First-principles data

PET-OMat-S (machine-learned potential) run on hafnium tungsten oxide HfWO4 (P4/mmm, No. 123) (remark: without LO-TO splitting) finished: maximum zone-center phonon frequency (no LO-TO splitting) = 650 cm^-1
PET-MAD-S 1.6 (machine-learned potential) run on HfSTe, freestanding sheet, -1.2% in-plane biaxial strain (remark: without LO-TO splitting) finished: maximum zone-center phonon frequency (no LO-TO splitting) = 291 cm^-1